With PBEsol, we obtain for CdGaAsS [R3m] a stiffness matrix element C13 of 39.18 GPa, a stiffness matrix element C33 of 127.2 GPa, a stiffness matrix element C44 of 24.67 GPa, a polycrystalline Poisson's ratio ν (Hill average) of 0.303, a polycrystalline longitudinal sound velocity of 4.528 km/s and a polycrystalline shear wave velocity of 2.405 km/s.

With r2SCAN, we obtain for rhombohedral MgGe₂ [R-3m] a stiffness matrix element C13 of 36.59 GPa, a stiffness matrix element C33 of 99.02 GPa, a stiffness matrix element C44 of 24.36 GPa, a polycrystalline Poisson's ratio ν (Hill average) of 0.269, a polycrystalline longitudinal sound velocity of 4.749 km/s and a polycrystalline shear wave velocity of 2.672 km/s.

Calculations on tetragonal Hf₂MoNi [P4/mmm] with HSE06 yield a stiffness matrix element C13 of 89.81 GPa, a stiffness matrix element C33 of 273.1 GPa, a stiffness matrix element C44 of 45.27 GPa, a polycrystalline Poisson's ratio ν (Hill average) of 0.335, a polycrystalline longitudinal sound velocity of 4.322 km/s and a polycrystalline shear wave velocity of 2.151 km/s.

With LDA, we obtain for tetragonal ZnCN₂ [I-4m2] a stiffness matrix element C13 of 104.3 GPa, a stiffness matrix element C33 of 340.2 GPa, a stiffness matrix element C44 of 6.19 GPa, a polycrystalline Poisson's ratio ν (Hill average) of 0.411, a polycrystalline longitudinal sound velocity of 5.945 km/s and a polycrystalline shear wave velocity of 2.315 km/s.